Computed values

When XeF2 adsorption on clean Ia-3 In2O3(111) (not dissociated, surface concentration 0.56E14 cm-2) is calculated with HSE06-D3//r2SCAN+rVV10 (remark: not checked against measurements; at best metastable, as a reacted form is lower in r2SCAN+rVV10), the adsorbate binding energy Eb (more negative = stronger binding) is -0.82 eV.
When CH4 on hydroxylated α-Al2O3 (0001) with 5.1 on-top OH and 5.1 bridging OH groups per nm² (not dissociated, surface concentration 0.73E14 cm-2) is calculated with HSE06-D3//r2SCAN+rVV10 (remark: not checked against measurements), the adsorbate binding energy Eb (more negative = stronger binding) is -0.18 eV.
When MoO2Cl2 adsorbed on fluorinated hexagonal La2O3(0001), with 15.0 F per nm² (coverage 0.83 per nm², intact) is calculated with ωB97M-V//r2SCAN+rVV10 (remark: not checked against measurements; one of several forms of this termination; the surface is metastable, as it has a lower form), the adsorbate binding energy Eb (more negative = stronger binding) is -1.11 eV.
We ran optB88-vdW//rev-vdW-DF2 on HI adsorbed on a MnP-type RhSi(011) slab (axes b < a < c), Si-terminated and precovered with 8.8 I per nm² (surface cell area 1.58 nm²) (remark: the same calculation in rev-vdW-DF2 missed its lab check on clean surfaces) and found that its adsorption energy ΔE_ads (exothermic negative) is -0.38 eV.
We ran ωB97M-V//r2SCAN+rVV10 on Ta(NMe2)5 adsorbed on bare β-Si3N4(0001) (not dissociated, surface concentration 0.67E14 cm-2) (remark: not checked against measurements; the surface is metastable, as it has a lower form; at best metastable, as a reacted form is lower in r2SCAN+rVV10) and found that its adsorbate binding energy Eb (more negative = stronger binding) is -4.33 eV.
When HNEtMe adsorbed on Si(111), with one H on each top Si atom (coverage 0.87 per nm², intact) is calculated with RPBE-D3//r2SCAN+rVV10 (remark: not checked against measurements), the adsorbate binding energy Eb (more negative = stronger binding) is -0.26 eV.
We ran optB88-vdW//rev-vdW-DF2 on Ru(chd)(CO)3 adsorbed on Ru(10-15) precovered with 1.2 chd per nm² (1.69 nm² cell, chd: 1,3-cyclohexadiene) (remark: the same calculation in rev-vdW-DF2 missed its lab check on clean surfaces; an adsorbed state may be short-lived) and found that its adsorption energy ΔE_ads (exothermic negative) is -3.73 eV.
We ran rev-vdW-DF2 on a H2 adsorbate on Al-terminated RuAl(100) bearing 20.5 H atoms nm⁻² (surface cell area 1.07 nm²) (remark: this method missed its lab check on clean surfaces) and found that its adsorption energy ΔE_ads (exothermic negative) is -0.37 eV and its coverage-induced change in adsorption energy from the clean surface (positive if weaker) is -0.32 eV.